Calculated properties

Calculations on an In atom (bonded to 5 O; 3.66 Å from the defect) at an O vacancy holding one H (charge -1; as H on metal; the missing O was bonded to 4 Zn; nearest metals Zn at 1.1 Å, Zn at 1.6 Å, Zn at 2.2 Å, Zn at 3.2 Å and Zn at 3.3 Å) in amorphous InGaZnO_x (In/Ga/Zn molar ratio 1/1/4) with r²SCAN (remark: such values missed their lab check, which had only other elements; a learned potential made the glass; metals trap two of the electrons, and in HSE06 such forms are almost never as stable as charge +1; includes a lasting rearrangement of the glass) yield a ¹¹⁵In quadrupolar coupling constant C_Q of -240 MHz and an EFG tensor asymmetry of 0.54.
With r2SCAN+rVV10//rev-vdW-DF2, we obtain for the reaction CCHCH2O* → CCHCHO* + H* on Co(0001) (remark: the same calculation in rev-vdW-DF2 missed its lab check) a forward activation barrier from the adsorbed reactant of 0.86 eV.